Computed values

| crystal | case | theory | remark | bond dissociation energy at 0 K [eV] |
|---|---|---|---|---|
| the gas-phase dissociation SiF2(OMe) → SiF2 + OCH3 | - | r2SCAN-D4//ωB97X-D3(BJ) | not checked against measurements | 2.97 |
| dissociation of GaClI into GaI and Cl in the gas phase | - | B2GP-PLYP-D3(BJ)//ωB97X-D3(BJ) | not checked against measurements | 2.18 |
| the gas-phase dissociation ReO2(OMe) → ReO(OMe) + O | - | ωB97M-V//ωB97X-D3(BJ) | not checked against measurements | 6.75 |
| gas-phase dissociation HiPr-fmd → (CH3)2CHNCHNH + iPr | parent molecule: N,N'-diisopropylformamidine | PBE0-D3(BJ)//ωB97X-D3(BJ) | not checked against measurements | 3.29 |
| the gas-phase dissociation SnF4(py) → SnF3(py) + F | py: pyridine | ωB97M-V//ωB97X-D3(BJ) | not checked against measurements | 4.79 |
| dissociation of ReOCl3 into ReCl3 and O in the gas phase | - | B2GP-PLYP-D3(BJ)//ωB97X-D3(BJ) | not checked against measurements | 6.60 |
| gas-phase dissociation Si(iPr)Cl2 → SiCl2 + iPr | - | B2GP-PLYP-D3(BJ)//ωB97X-D3(BJ) | not checked against measurements | 1.79 |
| gas-phase dissociation SiF2(NMe2) → SiF2 + NMe2 | - | B2GP-PLYP-D3(BJ)//ωB97X-D3(BJ) | not checked against measurements | 2.11 |